First-principles data

Compound; Case; Theory; Remark; Mo 3d5/2 binding energy (referenced to the Fermi level, calibrated to one measured line) [eV]; Molybdenum 3d5/2 core-electron binding energy shift (ΔCEBE) from the same level in the substrate [eV]
uncovered (110) face of molybdenum; "surface Mo atom (bonded to H and 10 Mo, and to Ga of the adsorbate; 0.1 Å above the adsorbate-free surface's top heavy atom) beside intact adsorbed GaEt3, 0.89 nm⁻² coverage"; PBEsol ΔSCF on r²SCAN+rVV10 geometries; "its lab check passed, but had no case like this; at best metastable, as a reacted form is lower"; 227.78; -0.11